{"compound": "O-exchanged, initially bare TiN(100) (1.4 N nm⁻² replaced)", "system": "lateral cell area of 0.71 nm²", "method": "r2SCAN+rVV10", "n_bb,broken per simulation cell": 0.0}
{"compound": "F-substituted GaN(0001) (5.7 OH replaced per nm², top Ga initially 75% OH-capped and 25% H2O-capped)", "system": "lateral cell area of 1.05 nm²", "method": "r2SCAN+rVV10", "remark": "the polar slab has an unscreened field; the starting surface has a lower form", "n_bb,broken per simulation cell": 0.0}
{"compound": "fluorinated bixbyite In2O3(111), with 3.4 bridging F per nm², after replacing 1.7 O per nm² by 2 F each", "system": "lateral cell area of 1.78 nm²", "method": "r2SCAN+rVV10", "n_bb,broken per simulation cell": 0.0}
{"compound": "initially bare amorphous InGaZnO4, after replacing 6.0 O per nm² by 2 F each", "system": "1.16 nm² cell", "method": "r2SCAN+rVV10", "remark": "one patch of a glass that a learned potential made", "n_bb,broken per simulation cell": 0.0}
{"compound": "initially unpassivated iridium (111) surface with iodine adsorbed to an areal density of 3.9 atoms/nm²", "system": "lateral cell area of 0.76 nm²", "method": "r2SCAN+rVV10", "n_bb,broken per simulation cell": 0.0}
{"compound": "Cl/RuAl(110) with 8.0 Cl atoms nm⁻² adsorbed on the originally clean surface", "system": "lateral cell area of 1.00 nm²", "method": "r2SCAN+rVV10", "remark": "r2SCAN+rVV10's magnetism here may be an artefact", "n_bb,broken per simulation cell": 0.0}
{"compound": "initially bare Mo(110), after adsorbing 28.6 F per nm²", "system": "0.84 nm² cell", "method": "r2SCAN+rVV10", "remark": "a rebuilt layer, which a real surface needn't reach", "n_bb,broken per simulation cell": 18}
{"compound": "initially unpassivated copper (111) surface with oxygen adsorbed to an areal density of 6.1 atoms/nm²", "system": "lateral cell area of 0.66 nm²", "method": "r2SCAN+rVV10", "n_bb,broken per simulation cell": 0.0}
{"compound": "initially bare AlN(10-10), after adsorbing 13.0 F per nm²", "system": "0.93 nm² cell", "method": "r2SCAN+rVV10", "remark": "a rebuilt layer, which a real surface needn't reach; not fully relaxed", "n_bb,broken per simulation cell": 14}
{"compound": "initially unpassivated gold (100) surface with bromine adsorbed to an areal density of 3.0 atoms/nm²", "system": "lateral cell area of 1.34 nm²", "method": "r2SCAN+rVV10", "n_bb,broken per simulation cell": 0.0}
{"compound": "hydroxylated bixbyite Y2O3 (111) slab, 3.1 bridging OH per nm², 0.5 OH per nm² replaced by Cl", "system": "lateral cell area of 1.94 nm²", "method": "r2SCAN+rVV10", "n_bb,broken per simulation cell": 0.0}
{"compound": "OH-terminated β-Ga2O3(010) (5.8 terminal and 5.8 bridging groups per nm²) with 0.7 HCl adsorbed per nm²", "system": "lateral cell area of 1.37 nm²", "method": "r2SCAN+rVV10", "n_bb,broken per simulation cell": 0.0}
{"compound": "H-terminated Si(111) (one H per top Si atom) with 7.8 H per nm² replaced by Cl", "system": "lateral cell area of 1.15 nm²", "method": "r2SCAN+rVV10", "n_bb,broken per simulation cell": 0.0}
{"compound": "rutile-type TiO2(110) slab with 3.5 HCl per nm² adsorbed on its originally bare surface", "system": "lateral cell area of 1.15 nm²", "method": "r2SCAN+rVV10", "remark": "a rebuilt layer, which a real surface needn't reach; sensitive to the slab's thickness", "n_bb,broken per simulation cell": 3}
{"compound": "initially unpassivated silver (100) surface with bromine adsorbed to an areal density of 9.0 atoms/nm²", "system": "lateral cell area of 1.33 nm²", "method": "r2SCAN+rVV10", "remark": "a rebuilt layer, which a real surface needn't reach", "n_bb,broken per simulation cell": 20}
{"compound": "OH-terminated amorphous SiO2 (restructured, HF uptake of 0.7 molecules nm⁻²)", "system": "lateral cell area of 1.45 nm²", "method": "r2SCAN+rVV10", "remark": "a rebuilt layer, which a real surface needn't reach; one patch of a glass that a learned potential made", "n_bb,broken per simulation cell": 2}